Calculated properties

According to r2SCAN on r2SCAN+rVV10 geometries, a surface Al atom (bonded to 5 O, and to N of the adsorbate; 1.8 Å below the adsorbate-free surface's top heavy atom) beside intact adsorbed HNEt2 on amorphous Al2O3 with 7.2 OH groups/nm² (at a coverage of 0.90/nm²) (remark: one small patch, and a learned potential made the glass; the surface is metastable, as it has a lower form) has an Al Bader charge (ground state) of 2.51 e and a Bader charge on core-ionised Al, counting the hole's positive charge of 2.91 e.
At the r2SCAN on r2SCAN+rVV10 geometries level, a surface Al atom (bonded to 3 N, and to F of the adsorbate; 0.1 Å above the adsorbate-free surface's top heavy atom; Al-N 1.84 to 1.91 Å, Al-adsorbate F 1.71 Å; one of 2 alike) beside reacted WF6 (split into F4W (on Al and N) and 2 × F (on Al)) on clean AlN(10-10) (at a coverage of 1.08/nm²) (remark: other products may be lower) shows an Al Bader charge (ground state) of 2.44 e and a Bader charge on core-ionised Al, counting the hole's positive charge of 2.79 e.